Computed values

bixbyite In2O3 [Ia-3], N on O's site next to a vacancy of In, charge 0, spin 1, on the In site with 6 O at a mean 2.19 Å, about C1 symmetry, nucleus: O with 1 N at 1.24 Å, 1.24 Å from the atom with the most spin
functional: hybrid DFT (HSE06)
¹⁷O A_iso: -29.0 MHz
electron–nuclear dipolar coupling constant T for ¹⁷O (A∥ = A_iso + 2T): 26.3 MHz
quadrupolar coupling constant χ of oxygen-17: -7.46 MHz
EFG asymmetry (V_xx − V_yy)/V_zz: 0.36
∫(ρ↑ − ρ↓) dV over the atom's Voronoi cell: 0.584 electrons
s-orbital spin population in the atom's PAW sphere: 0.010 electrons

SiCl4* → SiCl3* + Cl* step on PtSi(011) with Si termination, axes b < a < c, and 17.7 Pt per nm² preadsorbed, surface cell area 1.58 nm²
functional: harmonic transition-state theory on rev-vdW-DF2
remark: this method missed its lab check on clean surfaces' barriers; the saddle is mainly another motion than the bond's breaking; may be too fast, as any rise to the separated fragments isn't counted
log₁₀ of the forward rate constant k_f (s⁻¹) at 200 °C: 9.8
log₁₀ of the forward rate constant k_f (s⁻¹) at 300 °C: 10.2
log₁₀ of the forward rate constant k_f (s⁻¹) at 400 °C: 10.5
log10 of the fraction of gas-phase collisions with the surface that lead to reaction at 300 °C: -0.6

fluorite CaF2, Pb substituting for Ca
functional: hybrid DFT (HSE06)
shortest Pb–F separation, defect charge +2: 2.17 Å
off-center distance of the Pb dopant, charge state +2: 0.00 Å
shortest Pb–F separation, defect charge 0: 2.48 Å
off-center distance of the Pb dopant, charge state 0: 0.01 Å
shortest Pb–F separation, defect charge -2: 2.50 Å
off-center distance of the Pb dopant, charge state -2: 0.33 Å

SiH3 adsorbed on Si-terminated NiSi2(111) precovered with 13.0 Ni per nm², 1.15 nm² cell
functional: rev-vdW-DF2
minimum adsorbate–surface Si–Ni distance: 2.29 Å
shortest silicon-silicon bond from adsorbate to surface: 2.90 Å
minimum adsorbate–surface H–Ni distance: 1.65 Å
r_max(Si–H), adsorbate-internal bonds: 1.64 Å

Al vacancy near the interface of pseudomorphic Al0.5Ga0.5N on GaN(0001), interface 1 (Ga-polar (0001) GaN vs Al0.5Ga0.5N), 1.6 Å into Al0.5Ga0.5N, 4 N nearest neighbours
functional: TASK
remark: one site in one model; the defect moves or rebonds away from this site; the same calculation in HSE06 missed its lab check
spacing of the (q/q−1) and (q+1/q) charge transition levels, U_eff = ε(q/q−1) − ε(q+1/q), at q = +3: 1.08 eV

initially bare Ag(111), after adsorbing 4.6 N per nm², reaction N(g) → N(surface), 0.86 nm² cell
functional: RPBE//r²SCAN+rVV10
remark: r2SCAN+rVV10 missed its lab check; a rebuilt layer, which a real surface needn't reach
mean ΔE_rxn from zero up to this coverage: -1.91 eV

monoclinic Ga2O3, K substituting for Ga, charge +1, spin 3/2, on the Ga site with 4 O at a mean 1.84 Å, about C1 symmetry, nucleus: Ga with 6 O at 1.93 to 2.09 Å, 1.98 Å from the atom with the most spin
functional: hybrid DFT (HSE06)
remark: a lower, rearranged state exists; the isotropic part lacks core polarization
gallium-69 contact hyperfine constant: -28.6 MHz
b(⁶⁹Ga) (axial hf term, A∥ = a + 2b): 0.12 MHz

H/Ge(111) at a coverage of one H on every top-layer Ge atom, etch step (*Ge)GeH2F → *GeF + GeH2(g) (GeH2 leaving), 1.25 nm² surface cell
functional: r²SCAN+rVV10
change in perpendicular dipole moment per cell from the starting surface to the end of the step (positive towards the vacuum, any evolved gas removed): -0.12 e Å

the aqueous conversion of [Pb(C2H3O2)(OH)(H2O)] (roughly seesaw, singlet, ligand bound by 2 carboxyl O) to [Pb(C2H3O2)(OH)] (trigonal pyramidal, singlet, ligand bound by 2 carboxyl O), balanced by liquid water; ligand, in any protonation state: acetate
functional: PBE0-D3(BJ)/SMD//B3LYP-D4 with no outer waters
remark: not checked against measurements
standard free energy change ΔG° at 25 °C: -2.3 kJ mol⁻¹

amorphous multicomponent oxide with In, Ga and Zn cations in a mole ratio of 3:1:2, Zn atom (bonded to 4 O; 2.73 Å from the defect) at an O vacancy (charge +2; the missing O was bonded to 2 In and 1 Zn; nearest metals Zn at 2.2 Å, In at 2.3 Å, In at 2.4 Å, Zn at 2.7 Å and In at 3.0 Å)
functional: DFT (r2SCAN)
remark: not checked against measurements; a learned potential made the glass; includes a lasting rearrangement of the glass; without the cell's charged background, about 0.2 eV higher per unit of positive charge; with the core hole its sign may differ
initial-state Zn 1s core-level binding energy shift relative to the Zn average in the defect-free film: -0.15 eV
change in the atom's initial-state Zn 1s binding energy on introducing the defect: 0.22 eV

Mo-doped In2O3 (Ia-3, 4.8×10²⁰ cm⁻³, 1.56% of In sites substituted), periodically repeated neutral dopants, site with 6 O neighbors and point symmetry -3, r2SCAN lattice constants of the pristine host, no SOC
functional: LAK on r²SCAN geometries
remark: not checked against measurements; another form is close in energy, and other methods may prefer it; dopant states pin the Fermi level, so the carrier count is an estimate
VBM energy of the doped crystal relative to the pristine VBM, after alignment at the host cores: -0.014 eV
Bloch spectral weight of the VB edge: 96 %
molybdenum character of the valence band edge: 0.1 %
VBM exchange splitting ΔE_ex (minority − majority): 0.007 eV
host-core-aligned shift of the conduction band minimum (CBM) with doping: 0.027 eV
band-unfolding weight of the CBM state: 89 %

zinc blende SiGe [F-43m, no. 216], pair made of B substituting for Ge and O in an interstitial position, an ordered alloy, charge -1, Cs symmetry, local vibrational mode: the 3rd highest of 11, an asymmetric Si-B-Si stretch
functional: HSE06 at r²SCAN's lattice
harmonic frequency calculated in the 64-atom host supercell with one k-point: 618 cm-1